First-principles data

Formula, Symmetry, System, Theory, Remark, Result
"HCl-dosed m-ZrO2(-111), initially clean, at an uptake of 6.8 HCl nm⁻²", -, 1.33 nm² surface cell, r2SCAN+rVV10, "a rebuilt layer, which a real surface needn't reach", mean Bader charge before the modification (surface Zr bonded to 1 Cl of the added atoms) 2.65 e; mean Bader charge after the modification (surface Zr bonded to 1 Cl of the added atoms) 2.65 e; mean length of the intact back bonds to O before the modification (surface Zr bonded to 1 Cl of the added atoms) 2.183 Å; mean length of the intact back bonds to O after the modification (surface Zr bonded to 1 Cl of the added atoms) 2.146 Å
wurtzite AlN, P63mc, "interstitial H, net spin 0 μB at charge +1 and 1 μB at charge 0, in a metastable form at charge +1", DD-r2SCAN, "one charge is never the lowest (negative U); one vibration describes it poorly; other motions may carry the capture; from an extrapolated curve; such barriers missed their lab check, and real ones can be far lower", Marcus capture barrier (hole capture at charge 0) 0.12 eV